Simulation summary

Formula, Space group, Case, Theory, Remark, Result
luzonite Ga₃AlAs₄, -, "Rh(Al), chemically ordered alloy", r²SCAN, this charge state isn't settled, "distance from the Rh atom to its nearest neighbour, As (charge 0) 2.38 Å; displacement of the Rh atom from the lattice site (charge 0) 0.25 Å; distance from the Rh atom to its nearest neighbour, As (charge -1) 2.42 Å; displacement of the Rh atom from the lattice site (charge -1) 0.01 Å"
clean InP(110) surface with an adsorbed Zn_5 cluster, -, "most stable structure located, not reacted with the substrate", GGA-PBEsol, the same calculation in r2SCAN+rVV10 missed its lab check; the flat form isn't level, energy per atom relative to the bulk metal 0.52 eV; binding energy per atom against free atoms (positive if bound) 1.07 eV; energy to split into adsorbed clusters of 3 and 2 atoms 0.05 eV
Ni(CH₂CHCH) adspecies on the Al termination of NiAl(100), -, -, rev-vdW-DF2, this method missed its lab check, "formation energy (against Ni(s), CH4(g) and H2(g)) 1.63 eV"
"Ru(0001), with a full layer of H in fcc hollows", -, "surface Ru atom (bonded to 3 H and 9 Ru, and to Al of the adsorbate; level with the adsorbate-free surface's top heavy atom) beside intact adsorbed AlH3(NMe3), coverage 0.99 per nm²", RPBE ΔSCF on r²SCAN+rVV10 geometries, "its lab check passed, but had no case like this", "core-level Ru 3d5/2 binding energy (from the Fermi level, calibrated to one measured line) 279.59 eV; core-level Ru 3d5/2 binding-energy shift (relative to the substrate's own line) -0.40 eV"
orthorhombic HfO₂ (hafnium(IV) oxide), Pca2₁, "W(Hf), charge -3, spin 1/2, about C1 symmetry, nucleus: O with 3 Hf at 2.03 to 2.15 Å, 3.11 Å from the atom with the most spin", DD-PBE0 on HSE06 geometries, the electron may be partly the host's own, isotropic ¹⁷O hyperfine coupling a -14.1 MHz; axial ¹⁷O hyperfine coupling b (A∥ = a + 2b) -3.38 MHz; quadrupole coupling eQVzz/h of ¹⁷O 1.90 MHz; net spin on the atom (in its Voronoi cell) 0.030 electrons
a-InGaZnO (In:Ga:Zn = 3:1:1), -, "Ga atom (with a share of the trapped electrons; neighbours O at 1.87, 1.94 and 2.11 Å; nearest metal Zn at 2.33 Å; 1.09 Å from the defect) at an O vacancy with one H 3.9 Å away (charge -1; as H on metal; the missing O was bonded to 2 In and 1 Zn; the metals nearest to the vacant site are Ga at 1.1 Å, Zn at 1.8 Å, Zn at 2.0 Å, In at 3.3 Å and Zn at 3.4 Å)", r²SCAN, "such values missed their lab check; a learned potential made the glass; it may ionize in a larger cell; metals trap two of the electrons, and in HSE06 such forms are almost never as stable as charge +1; the sign means little, as η is near 1", quadrupole coupling C_Q of ⁷¹Ga 35.6 MHz; field-gradient asymmetry η 0.95
interstitial hydrogen in amorphous indium zinc oxide (In:Zn = 1:5), -, 150-atom model no. 2, HSE06 (relaxed in HSE06) + transition-state theory with r²SCAN prefactors, "a learned potential made the glass; the activation energy is too high, to judge by measurements", "log10 of the diffusivity's Arrhenius prefactor in cm²/s (charge +1, 100 to 400 °C) -1.0"
w-AlN with 6.25% Hf and 2.08% compensating vacancies on the cation sublattice, -, "(0001) film with ε_xx = ε_yy = -2% in the film plane, one Al₄₄Hf₃N₄₈ SQS supercell, all dipoles reversed together via the layered hexagonal structure", HSE06 on r²SCAN+rVV10 geometries, -, calculated band gap (at the transition state) 3.94 eV
gaseous Re((CH3)3CNH)F5, -, -, ωB97M-V//ωB97X-D3(BJ), -, ground-state spin multiplicity 2
amorphous indium-gallium oxide (2:1 In:Ga), -, "O atom (bonded to 4 In; 2.62 Å from the defect) at an O vacancy holding one H (charge +1; as H on metal; the missing O was bonded to 4 In; nearest metals In at 2.2 Å, In at 2.2 Å, In at 2.4 Å, In at 2.6 Å and In at 3.6 Å)", HSE06 on r²SCAN geometries, such values missed their lab check; a learned potential made the glass, quadrupole coupling C_Q of ¹⁷O -1.20 MHz
amorphous In-Ga-Zn oxide (In:Ga:Zn = 10:1:1), -, "6 Ga atoms, defect-free, quenched sample 5", HSE06 on r²SCAN geometries, such values missed their lab check; a learned potential made the glass, mean size of the quadrupole coupling C_Q of ⁷¹Ga (over all) 16.9 MHz; mean size of the quadrupole coupling C_Q of ⁷¹Ga (over the 5 bonded to 4 O) 16.8 MHz
V_OH defect (one H inside an O vacancy) in a-In-Ga-Sn-O with In:Ga:Sn = 1:1:1, -, avg. over sites, HSE, a learned potential made the glass; not checked against measurements; in r2SCAN it would probably ionise first at some sites, "lowest single-hop barrier (charge +1, from H on metal to a hydroxyl) 1.25 eV"
on-surface decomposition of Mo(N(CH₃)₂)4* to Mo(N(CH₃)₂)3* and N(CH₃)₂* on Mo(110) with an Si coverage of 11.4 per nm², -, periodic surface cell of 1.75 square nanometres, harmonic transition-state theory on optB88-vdW//rev-vdW-DF2, "the same calculation in rev-vdW-DF2 missed its lab check on clean surfaces' barriers; includes a transfer of charge that depends on the cell, and is probably overstated; the surface itself rearranges; DFT didn't follow the whole path; may be too fast, as any rise to the separated fragments isn't counted", log10 of the forward rate constant in s⁻¹ (200 °C) 7.3; log10 of the forward rate constant in s⁻¹ (300 °C) 7.9; log10 of the forward rate constant in s⁻¹ (400 °C) 8.4
interstitial hydrogen in amorphous indium tungsten oxide (In:W = 5:1), -, "N = 165 atoms, sample 3, E_F − E_CBM = 0, with respect to ½H₂", HISS, "a learned potential made the glass; the activation energy is too high, to judge by measurements on In-Ga-Zn oxides", lowest formation energy plus long-range migration barrier (charge +1) 0.97 eV
activated complex in the gas-phase protolytic reaction between MoH₂(O)Cl₂ and H₂ that yields MoH₃(O)Cl and HCl, -, singlet pathway, ωB97X-V, -, Mo-Cl distance (breaking bond) 2.59 Å; Mo-Cl Mayer bond order (breaking bond) 0.58; H-H distance (breaking bond) 0.95 Å; H-H Mayer bond order (breaking bond) 0.41; Mo-H distance (forming bond) 1.83 Å; Mo-H Mayer bond order (forming bond) 0.45
cubic diamond (carbon), -, "Li(C), total magnetic moment 1 μB for q = -2 and 0 μB for q = -3", DD-r²SCAN, an unsure charge correction, mass-weighted displacement ΔQ between the charge states (-2/-3) 0.48 amu^½ Å; largest displacement of an atom between the charge states (-2/-3) 0.12 Å
PdSi, Pnma, "free-standing 0.56 nm thick (100) film, 8 atomic layers, both faces Si-terminated and cut 0.97 Å above the next Pd layer", r²SCAN, -, "relaxed interlayer spacing (layers 1 and 2 from the top) 0.887 Å; relaxed interlayer spacing (layers 2 and 3 from the top, negative as they have swapped) -0.088 Å; relaxed interlayer spacing (layers 3 and 4 from the top) 1.044 Å"
"GaN in the flat-layer P6_3/mmc-type hexagonal structure (planarity imposed), with Ca on 4.17% and Sn on 4.17% of cation sites", -, "fully relaxed Ga₄₄Ca₂Sn₂N₄₈ supercell, one special quasi-random structure", r²SCAN+rVV10, not checked against measurements, energy relative to the wurtzite phase 441.2 meV per formula unit
initially bare Cu(111) after adding 9.1 Cl per nm², -, "one impact of a neutral 15 eV Ar atom, θ = 0°, impact point 0.1 Å from the uppermost Cu atom, impact parameters 1.83 Å and 1.97 Å to two Cl atoms at +1.6 Å and +1.6 Å relative to the top, T_s = 0 K", r²SCAN molecular dynamics, "one trajectory, not a mean", greatest recoil energy of any of the slab's Cu atoms 1.62 eV; greatest recoil energy of any of the slab's Cl atoms 2.79 eV
gas-phase protolysis Si(CH3)3(N(CH3)2) + CH3CH2OH → Si(CH3)2(N(CH3)2)(OCH2CH3) + CH4, -, -, transition-state theory with Eckart tunneling on ωB97M-V//ωB97X-D3(BJ), this method missed its lab check on rates, "log10 of the rate constant in cm³ molecule⁻¹ s⁻¹ (100 °C, high-pressure limit) -40.1; log10 of the rate constant in cm³ molecule⁻¹ s⁻¹ (200 °C, high-pressure limit) -35.0; log10 of the rate constant in cm³ molecule⁻¹ s⁻¹ (300 °C, high-pressure limit) -31.6; log10 of the rate constant in cm³ molecule⁻¹ s⁻¹ (400 °C, high-pressure limit) -29.2"
"one Cs atom on free-standing monolayer 1T-PtSe2 with two Se vacancies, one in each face and as close as they can be", -, -, HSE06+rVV10 on r²SCAN+rVV10 geometries, the same calculation in r2SCAN+rVV10 missed its lab check, "binding energy (at its deepest site, against the free atom, positive if bound) 3.51 eV; energy relative to the free atom (at the transition state for passing through) -0.14 eV; energy relative to an adatom on the pristine sheet (at its deepest site) -1.37 eV; energy relative to an adatom on the pristine sheet (at the transition state for passing through) 2.00 eV"
amorphous gallium-zinc oxide (1:2 Ga:Zn), -, "Zn atom (bonded to 4 O; 2.44 Å from the defect) at interstitial H (charge -1; as a hydroxyl; nearest metals Ga at 2.4 Å, Zn at 2.4 Å, Zn at 2.5 Å, Zn at 2.6 Å and Zn at 2.7 Å)", HSE06 on r²SCAN geometries, "such values missed their lab check; a learned potential made the glass; metals trap two of the electrons, and in HSE06 such forms are almost never as stable as charge +1", quadrupole coupling C_Q of ⁶⁷Zn 31.3 MHz
4H-SiC, P63mc, "Si on C's site next to Ti on Si's site, 4H polytype, charge +1, spin 1/2, on the quasi-cubic site of C and the quasi-cubic site of Si, about C3v symmetry, nucleus: C with 4 Si at 1.88 to 1.89 Å, 3.31 Å from the atom with the most spin, mean of 3 alike", DD-PBE0 on HSE06 geometries, -, isotropic ¹³C hyperfine coupling a 7.25 MHz; axial ¹³C hyperfine coupling b (A∥ = a + 2b) 2.87 MHz; net spin on the atom (in its Voronoi cell) 0.027 electrons
amorphous gallium-zinc oxide (2:1 Ga:Zn), -, "Ga atom (neighbours O at 1.83, 1.86 and 1.87 Å; H at 1.57 Å; nearest metal Ga at 2.98 Å; 1.57 Å from the defect) at an O vacancy holding one H (charge -1; as H on metal; the missing O was bonded to 2 Ga and 1 Zn; nearest metals Ga at 1.7 Å, Zn at 2.0 Å, Ga at 2.5 Å, Zn at 3.0 Å and Ga at 3.1 Å)", LAK ΔSCF on r²SCAN geometries, "not checked against measurements; a learned potential made the glass; metals trap two of the electrons; without the cell's charged background, about 0.2 eV higher per unit of positive charge", core-level Ga 2p binding-energy shift (relative to its element's mean in the defect-free film) -0.07 eV